Simulation summary

When Cd substituting for Ru in SrRuO3 in I4/mcm (1 in 8) is calculated with HSE06 (remark: doubtful), the total spin moment per cell is 12 μ_B and the maximum spin magnetic moment on a single atom is 2.034 μ_B.
When the (112̄0) face of TlCdCsCl₆ in P312 (13.6 Å film) is calculated with HSE06, the surface energy γ is 0.10 J/m².
When a (010) surface slab of Ir₅Mn (about 11 Å thick, with Co for the outermost Ir) is calculated with BEEF-vdW, the net spin moment is 0.93 μ_B/atom.
We ran BEEF-vdW on the (112̄0) face of Hf₂CSb in P6₃/mmc (6.8 Å film) (remark: doubtful: it includes the strain energy of another functional's geometry) and found that its surface energy γ is 1.81 J/m².
When carbon-site aluminum (AlC) in RhBa₃C₃N₃ in P6₃/m (1 in 12) is calculated with GGA-PBEsol, the energy of substitution is 1.70 eV.
We ran GGA-PBEsol on the (112̄0) face of anti-CdCl2-type Cs₂O in R3̄m (10.3 Å film) and found that its surface energy γ is 0.21 J/m².
We ran optB86b-vdW on a sheet of SnGeS3 in P21/c (2 layers) and found that its ionization potential (IP) is 5.63 eV.
We ran r2SCAN+SOC on Ge substituting for Ga in LaRu2Ga3 in P6/mmm (1 in 18) (remark: doubtful: it includes the strain energy of another functional's geometry) and found that its energy of substitution is 0.18 eV.
We ran GGA-PBEsol on the (0 1 0) face of AgTeI in C2/m (4.2 Å film) and found that its ionization potential (IP) is 5.22 eV.
When SnSi in P6₃/mmc is calculated with GGA-PBEsol, the average volume per atom is 26.8 Å³/atom.
We ran GGA-PBEsol on hafnium-site titanium (TiHf) (8-fold site) in Ir₃Hf₅ in P6₃/mcm (1 in 20) and found that its energy of substitution is -0.25 eV.
We ran r2SCAN+D3(BJ) on tin-site boron (BSn) in stannite-type SnHgCu₂Se₄ (1 in 4) (remark: doubtful: it includes the strain energy of another functional's geometry) and found that its energy of substitution is 1.26 eV.